Calculated properties

PET-OMAD-S (machine-learned potential) gives the (111) surface of V (space group Im-3m) (3.4 Å film) a surface energy per unit area of 2.8 J/m2. Experiment gives V (bcc, Im-3m) a mean surface energy of 2.5 J/m². HSE06 hybrid DFT predicts that the BiVO4(100) surface (space group C2, monoclinic) (film 12.6 angstroms in thickness) has a surface energy per unit area of 0.3 J/m2. r2SCAN+rVV10 gives the Co3CuAl4(110) surface (space group P2/m, monoclinic) (film 9.2 angstroms in thickness) a surface energy per unit area of 2.2 J/m2. DFT-LDA predicts that the (100) surface of In3GaAlSb5 (space group Imm2) (6.8 Å film) (remark: doubtful: it includes the strain energy of another functional's geometry) has a surface energy per unit area of 0.6 J/m2.